DFT results

* Al₃Sc₉O₂ (P3̄m1): r²SCAN E_form -1.20 eV atom⁻¹
* Ga₂Co₃Ge (Cmmm), moments aligned ferromagnetically: BEEF-vdW (remark: doubtful: it includes the strain energy of another functional's geometry) E_form -0.16 eV atom⁻¹
* Al2PAs (R-3m): r2SCAN+D4 (remark: doubtful: it includes the strain energy of another functional's geometry) E_form -0.33 eV atom⁻¹
* Al₂Si₄S₁₁ (P1̄): r2SCAN+D4 (remark: doubtful: it includes the strain energy of another functional's geometry) E_form -0.80 eV atom⁻¹
* Li₃Pt₁₂Co (P4/mmm): MACE-MPA-0 (machine-learned potential) E_form -0.33 eV atom⁻¹
* SrBiFeTiO6 (R3): GGA-PBEsol (remark: not the ground state) E_form -2.22 eV atom⁻¹
* Al₂InVBa₂S₈ (P4̄2m): r2SCAN+rVV10 E_form -1.61 eV atom⁻¹
* VTi₂Si₂ (P4/mbm): SCAN+rVV10 E_form -0.74 eV atom⁻¹
* CoIrAl (F-43m): DFT-LDA (remark: doubtful: it includes the strain energy of another functional's geometry) E_form 0.00 eV atom⁻¹
* Sr₃In₃Ge₂NbO₁₄ (P321): r²SCAN E_form -2.46 eV atom⁻¹
* cubic perovskite RuBaO₃ (Pm3̄m): vdW-DF-C09 (remark: doubtful) E_form -2.21 eV atom⁻¹
* BiBa₂Sb₃Se₈ (Cm): MACE-MPA-0+D3(BJ) (machine-learned potential) E_form -0.78 eV atom⁻¹